According to G0W0 from r²SCAN, CaSnN2 (Pna21, no. 33) has an electron complexity factor (G0W0) of 1, a G0W0 electron effective mass along the lightest direction of 0.24 m_e, a largest principal electron effective mass (G₀W₀) of 0.28 m_e, an assured G₀W₀ conduction-band complexity factor of 1 and an assured m*_DOS,e (G₀W₀) of 0.25 m_e.
At the G0W0 from r²SCAN level, AgIn2AsS2 (I-4m2, no. 119) shows an electron complexity factor (G0W0) of 0.9, a G0W0 electron effective mass along the lightest direction of 0.09 m_e, a largest principal electron effective mass (G₀W₀) of 0.11 m_e, an assured G₀W₀ conduction-band complexity factor of 0.9 and an assured m*_DOS,e (G₀W₀) of 0.09 m_e.
At the G0W0 from r²SCAN level, wurtz-kesterite Ag2ZnSiS4 shows an electron complexity factor (G0W0) of 1, a G0W0 electron effective mass along the lightest direction of 0.20 m_e, a largest principal electron effective mass (G₀W₀) of 0.23 m_e, an assured G₀W₀ conduction-band complexity factor of 1 and an assured m*_DOS,e (G₀W₀) of 0.21 m_e.
At the G0W0 from r²SCAN level, TiSnO4 (Cmm2, no. 35) shows an electron complexity factor (G0W0) of 0.9, a G0W0 electron effective mass along the lightest direction of 0.69 m_e, a largest principal electron effective mass (G₀W₀) of 0.87 m_e, an assured G₀W₀ conduction-band complexity factor of 0.9 and an assured m*_DOS,e (G₀W₀) of 0.71 m_e.